DFT results

## tungsten carbide (space group No. 187), freestanding (0001) thin film (t = 1.28 nm), 9 atomic planes, W termination on each side, ordered N adsorption on the top surface at 6.8 atoms nm⁻², [11-20] transport at 300 K
r2SCAN meta-GGA results
remark: not checked against measurements
ballistic conductance per width: 7.39 G₀/nm
ballistic conductance per cross-sectional area: 0.448 ×10¹⁵ S/m²
ratio to the bulk's ballistic conductance per area: 1.69
ratio to the bulk's conductivity (at the same constant relaxation time): 1.38
ratio to the clean film's ballistic conductance (along the same crystal direction): 1.14

## V2AlC (space group P63/mmc), O trapped at a vacancy of C, O next to 6 V
r2SCAN meta-GGA results
vibrational energy ħω of O in the fixed host (lowest of three modes): 58 meV
vibrational energy ħω of O in the fixed host (middle of three modes): 60 meV
vibrational energy ħω of O in the fixed host (highest of three modes): 60 meV

## transition state in the aqueous oxidation of the Ge-H bond of GeH2(GeH3)-H (a cluster model of germanium) by H2O2 with F⁻, 3 further explicit waters, etchant at 1 mol/L, its parts already together, one-step oxidation; at this point: Ge-O forms, H-O forms, Ge-H breaks, O-O breaks and H transfer
ωB97M-V/SMD//B3LYP-D4 results
remark: probably too high, as this functional overestimates saddles with a long O-O bond
Ge-H Wiberg bond order (bond to the leaving group): 0.59
intrinsic atomic orbital charge on the central Ge: 0.34 e
intrinsic atomic orbital charge on the leaving H: 0.05 e
Ge-O Wiberg bond order (forming bond): 0.14

## elementary step Si3H8* → SiH3SiH2SiH2* + H* on CoSi(100) (Co/Si termination, Cl precoverage 8.5 nm⁻²), periodic surface cell of 1.17 square nanometres
rev-vdW-DF2 results
remark: not checked against measurements; the surface itself rearranges; it may split as it lands; the layer rearranges into a higher form than its reference, and a lower one may exist
reaction energy (each species adsorbed separately): 0.62 eV

## fluorinated rutile GeO2(110) with 5.6 terminal F/nm² and 5.6 bridging F/nm², plus 7.5 adsorbed HF/nm², in-plane supercell area: 1.07 nm2
HSE06//r2SCAN+rVV10 results
remark: a rebuilt layer, which a real surface needn't reach; sensitive to the slab's thickness
highest occupied level of the slab's upper half (relative to vacuum): -10.19 eV
lowest unoccupied level of the slab's upper half (relative to vacuum): -6.11 eV

## HfZrO4 (space group Pc), Sr on Hf's site, net spin 2 μB at charge +2 and 1 μB at charge +1
HISS results
remark: the same atoms are lower as another defect; such values missed their lab check
vertical emission energy if radiative (electron capture at charge +2): 3.96 eV

## pristine (001) facet of m-HfO2, C atom (bonded to 2 F and C) of intact adsorbed hexafluorobutadiene, θ = 0.95 nm⁻²
PBEsol ΔSCF on r2SCAN+rVV10 geometries results
remark: its lab check passed, but had no case like this; the surface is metastable, as it has a lower form; at best metastable, as a reacted form is lower; a bond of the surface opens
core-level C 1s binding energy (from the vacuum level of the adsorbate-free surface, calibrated to one measured line): 295.23 eV

## lone Ag adatom on 3% biaxially compressed Ru(0001)
transition-state theory on PBEsol with r2SCAN+rVV10's prefactor results
remark: not checked against measurements; only a scale, as the barrier is under 3 kT
rate per path of hopping in the easiest direction (25 °C): 8.3e+10 s⁻¹
rate per path of hopping in the easiest direction (100 °C): 1.4e+11 s⁻¹
rate per path of hopping in the easiest direction (250 °C): 2.5e+11 s⁻¹
rate per path of hopping in the easiest direction (400 °C): 3.5e+11 s⁻¹

## gas-phase protolysis Ti(CH3)2Cp2 + HI → Ti(CH3)2CpI + CpH
ωB97X-D3(BJ) results
Ti-C distance (reacting bond in the first reactant): 2.36 Å
Ti-C Mayer bond order (reacting bond in the first reactant): 1.91
Hirshfeld charge on the Ti in the first reactant: 0.34 e
H-I distance (reacting bond in the second reactant): 1.61 Å
H-I Mayer bond order (reacting bond in the second reactant): 0.99

## polar orthorhombic (Pca21) Hf0.5Zr0.5O2 with Mg on 6.25% of the cation sites and compensating vacancies on 3.12% of the O sites, (001) film at +2% biaxial strain, one quasi-random Hf15Zr15Mg2O62 cell, lowest unconstrained path found for polarization reversal in 32 formula units
r2SCAN+rVV10 results
remark: not checked against measurements
switching barrier: 21.7 meV per formula unit

## a-InGaO (In:Ga = 1:1), O atom (of a hydroxyl; neighbours In at 2.11 Å (which has 5 O), In at 2.18 Å (5 O), In at 2.27 Å (6 O); H at 0.995 Å; 0.99 Å from the defect) at interstitial H (charge -1; as a hydroxyl; nearest metals Ga at 2.3 Å, Ga at 2.6 Å, In at 2.6 Å, Ga at 2.7 Å and In at 2.7 Å)
r2SCAN meta-GGA results
remark: such values missed their lab check; a learned potential made the glass; metals trap two of the electrons, and in HSE06 such forms are almost never as stable as charge +1; includes a lasting rearrangement of the glass
quadrupole coupling C_Q of ¹⁷O: -3.82 MHz
field-gradient asymmetry η: 0.80

## clean TiN(100), Cl atom (bonded to W, and to Ti of the surface; Cl-W 2.56 Å, Cl-surface Ti 2.45 Å) of intact adsorbed WOCl4, θ = 0.86 nm⁻²
RPBE ΔSCF on r2SCAN+rVV10 geometries results
remark: its lab check passed, but had no case like this
core-level Cl 2p3/2 binding energy (from the Fermi level, calibrated to one measured line): 198.79 eV

## m-zirconia, Ca_Zr–v_O, charge +1, spin 1/2, on the O site with 3 Zr at a mean 2.09 Å, about C1 symmetry, nucleus: Zr with 7 O at 2.05 to 2.25 Å, 2.25 Å from the atom with the most spin
r2SCAN on HSE06 geometries results
remark: this charge is never the stable one; the isotropic part is numerically unsure by about 3 MHz; the isotropic part lacks core polarization; in a test radical the isotropic part was over 25% off the all-electron value
isotropic ⁹¹Zr hyperfine coupling a: 9.70 MHz

## a-InZnO (In:Zn = 1:2), Zn atom (bonded to 4 O; 3.26 Å from the defect) at interstitial H (charge -1; as H on metal; nearest metals Zn at 1.8 Å, In at 2.0 Å, Zn at 2.8 Å, Zn at 3.0 Å and In at 3.0 Å)
r2SCAN meta-GGA results
remark: not checked against measurements; a learned potential made the glass; usually not the lowest form at this charge; without the cell's charged background, about 0.2 eV higher per unit of positive charge; with the core hole its sign may differ
initial-state Zn 1s binding-energy shift (relative to its element's mean in the defect-free film): -0.05 eV
initial-state Zn 1s binding-energy shift (relative to the same atom without the defect): -0.05 eV

## Ge vacancy with added H near the interface of pseudomorphic Si0.5Ge0.5 on Si(001), in the Si0.5Ge0.5, 3.5 Å away from interface 1
r2SCAN meta-GGA results
remark: one site in one model; one charge is only metastable; the same calculation in HSE06 missed its lab check
transition level above valence band of Si0.5Ge0.5 (+1/0): -0.30 eV

## Si3Ge (space group P-4m2) in which Te replaces 1.04% of the Si atoms (3.8×10²⁰ cm⁻³), ordered alloy, periodic neutral dopants, site beside 2 Si and 2 Ge, undoped r2SCAN lattice, site symmetry mm2, no SOC
TASK on r2SCAN geometries results
remark: not checked against measurements; another form is close in energy, and other methods may prefer it; one dopant per cell can't show mixed charge states
number of free electrons per dopant: 2